At the transition-state theory on optB88-vdW//r2SCAN+rVV10 level, the reaction HfCp(NMe2)3 → Hf(NMe2)3* + C5H5* (HfCp(NMe2)3 = (cyclopentadienyl)tris(dimethylamido)hafnium) on bare cobalt(0001) (0.84 nm² supercell, gas pressure 10 Pa) (remark: r2SCAN+rVV10 missed its lab check on sticking probabilities; crowded by its periodic images; from a constrained structure, not a true saddle; with estimated vibrations) shows a log10 of the net rate per site in s⁻¹ at 150 °C, ignoring competing reactions of 4.1, a log10 of the net rate per site in s⁻¹ at 250 °C, ignoring competing reactions of 4.1, a log10 of the net rate per site in s⁻¹ at 350 °C, ignoring competing reactions of 4.0 and a log10 of the net rate per site in s⁻¹ at 450 °C, ignoring competing reactions of 3.1. At the HSE06 level, the (H_i–Sn_Hf) defect complex in monoclinic hafnium oxide (charge 0, spin 1/2, about C1 symmetry, nucleus: O with 1 H at 0.97 Å, 2 Hf at 2.14 to 2.24 Å and 1 Sn at 2.29 Å, 2.29 Å from the atom with the most spin) (remark: this charge is never the stable one) shows a PAW-sphere p spin population of the atom of 0.041 electrons. According to RPBE//rev-vdW-DF2, the reaction NH3* + I* → NH2* + HI* on Si-terminated ZrSi2(021) (axes c < a < b) (remark: not checked against measurements) has a reaction energy at infinite separation of the adsorbed species of 0.92 eV. At the LAK ΔSCF on r2SCAN geometries level, an O atom (neighbours Ga at 1.83 Å (which has 4 O), Ga at 1.93 Å (4 O), In at 2.20 Å (5 O); 3.68 Å from the defect) at interstitial H (charge -1; as H on metal; nearest metals Ga at 1.8 Å, In at 1.8 Å, Zn at 2.5 Å, In at 2.8 Å and Ga at 2.8 Å) in a-InGaZnO (In:Ga:Zn = 4:2:3) (remark: not checked against measurements; a learned potential made the glass; usually not the lowest form at this charge; without the cell's charged background, about 0.2 eV higher per unit of positive charge) shows an oxygen 1s core-level binding energy minus its mean value in the film without defects of 0.33 eV. According to LDA, wurtzite-type ZnO with Mg substituting 25% of the cations in c-axis-oriented columns (σ = 0, Zn36Mg12O48 cell, uniform +P → layered hexagonal → −P switching) has a P_s = ΔP/2 along the c axis of 85.8 μC/cm2. At the r2SCAN+rVV10 level, the Mo/o-Hf0.5Zr0.5O2/Mo stack in short circuit ((001)-oriented Pca2_1 film, (110)-oriented metal) (8 cation planes thick, ordered alloy, bcc Mo strained to fit the film, abrupt single-domain model, polarization counted from cubic fluorite, polarized from bottom to top, with one O vacancy between cation planes 4 and 5 from the bottom, on a site that is fourfold in the bulk, one per 79 Å², neutral cell, planes counted from the interface that the polarization points away from) (remark: not checked against measurements) shows a mean net Bader charge on the cations of cation layer 7 of 2.66 e and a mean net Bader charge on the cations of cation layer 8 of 2.27 e. At the PBEsol level, antipolar orthorhombic (Pbca) Hf0.5Zr0.5O2 with Si on 3.12% of the cation sites (stress-free, one quasi-random Zr16Hf15SiO64 cell) (remark: not checked against measurements) shows a smallest of the three pseudocubic lattice parameters of 4.996 Å, an intermediate-length cell edge in the pseudocubic setting of 5.058 Å and a long-axis lattice parameter of the pseudocubic cell of 5.217 Å. According to rev-vdW-DF2//r2SCAN+rVV10, the reaction H(g) → H(surface) on previously adsorbate-free (111) face of bixbyite-structure In2O3 carrying 2.3 hydrogen adatoms per square nanometer (1.78 nm² surface cell) (remark: not checked against measurements; electrons probably enter the slab's conduction band, so it's sensitive to the cell and method) has a mean energy of reaction for building up this coverage from zero of -3.06 eV. According to harmonic transition-state theory on r2SCAN+rVV10//rev-vdW-DF2, the reaction CH3C(C)CC(CH2)CH2* → CH3C(C)CC(CH)CH2* + H* on Ru(10-15) (remark: the same calculation in rev-vdW-DF2 missed its lab check on barriers) has a log10 k_f(200 °C) in s⁻¹ of 7.5, a log10 k_f(300 °C) in s⁻¹ of 8.4, a log10 k_f(400 °C) in s⁻¹ of 9.1 and a 300 °C reverse rate constant per site at unit coverages, log10(k/s⁻¹) of 5.9. According to HSE06 ΔSCF on r2SCAN+rVV10 geometries, a Cl atom (bonded to Ti, and to Mg of the surface; one of 4 alike) of intact adsorbed TiCl4 on bare MgO(100) (coverage 0.71 per nm²) (remark: its lab check passed, but had no case like this; a bond of the surface opens) has a Cl 2p3/2 core-level binding energy (CLBE, from the surface's pre-adsorption vacuum level, aligned to one measured peak) of 203.34 eV. At the CCSD(T)//ωB97X-D3(BJ) level, the Ta(OH)⁺ + OH + 2e⁻ channel in electron ionization of gas-phase Ta(OH)2 (remark: not checked against measurements; a ground state's spin is unsure) shows an E_th (thermochemical, 0 K) of 12.77 eV. According to r2SCAN, the nitrogen-on-oxygen substitutional defect in InGaZnO4 (amorphous, low density, 5.24 g/cm³) (charge +1, as N bonded to an O, with O bonded to Ga at 2.06 Å, In at 2.14 Å, and N bonded to Zn at 1.96 Å, Zn at 2.02 Å, In at 2.20 Å) (remark: a learned potential made the glass) has an oxygen–nitrogen bond length of 1.543 Å, a highest defect-mode frequency in the harmonic, fixed-host approximation of 714 1/cm, an AIM charge q(O) of that atom of -0.90 e and an AIM charge q(N) of that atom of -0.82 e. At the harmonic transition-state theory on rev-vdW-DF2 level, the reaction Al(C2H5)F* → AlF* + C2H5* on Al/Ir-terminated IrAl(110) (remark: this method missed its lab check on barriers) shows a log10 k_f(200 °C) in s⁻¹ of 4.7, a log10 k_f(300 °C) in s⁻¹ of 6.1, a log10 k_f(400 °C) in s⁻¹ of 7.1 and a 300 °C reverse rate constant per site at unit coverages, log10(k/s⁻¹) of 5.6. At the PBEsol on r2SCAN+rVV10 geometries level, an unsupported 6-cation-layer (100) slab cleaved from ferroelectric o-Hf0.5Zr0.5O2 (Pca21) (c as the polar axis, Hf layers alternating with Zr layers, each surface carrying 1 adsorbed HF per 26 Å²) (remark: not checked against measurements; sensitive to the arrangement of H) shows an E_vac at the face with positive polarisation charge referenced to E_vac at the face with negative polarisation charge of -0.20 eV. According to r2SCAN, Sb-substituted wurtzite GaN (25% cation-site substitution) (fully relaxed, single Ga36Sb12N48 SQS) (remark: the same calculation in r2SCAN+rVV10 missed its lab check) has an ε∞ (E ⊥ c) of 7.98 and a high-frequency dielectric constant parallel to the c axis of 8.42. According to PBEsol + Boltzmann transport with a constant mean free path, Chevrel-phase Mo3Te4 (DFT-r2SCAN optimised crystal structure) (remark: not checked against measurements) has a Δρ_⊥/ρ_0 (orbital, averaged over three axes, Bλ = 100 T·nm) of 5.5 %, a Δρ_⊥/ρ_0 (orbital, averaged over three axes, Bλ = 1000 T·nm) of 120 %, a longitudinal orbital MR ratio [ρ(B) − ρ(0)]/ρ(0) at Bℓ = 100 T nm, three-axis mean of 2.9 % and a longitudinal orbital MR ratio [ρ(B) − ρ(0)]/ρ(0) at Bℓ = 1000 T nm, three-axis mean of 43 %.